First-principles data

an O vacancy holding one H in amorphous In-Ga-Mg oxide (In:Ga:Mg = 1:1:1), Fermi level at the conduction band minimum, against ½O2 and ½H2 by r2SCAN (remark: a learned potential made the glass; not checked against measurements) -> standard deviation of the defect formation energy across sites (q = +1) 0.34 eV
oxygen vacancy in amorphous indium–aluminum–zinc oxide (In:Al:Zn atomic ratio 3:1:2), EF at the CBM, referenced to ½O2 by DD-PBE0 (remark: a learned potential made the glass; not checked against measurements) -> standard deviation of the defect formation energy across sites (q = +2) 0.70 eV
V_O filled by one H in amorphous In-Sc-O, In:Sc = 5:1, at EF = E_CBM, against ½O2 and ½H2 by DD-PBE0 (remark: a learned potential made the glass; not checked against measurements) -> standard deviation of the defect formation energy across sites (q = +1) 0.25 eV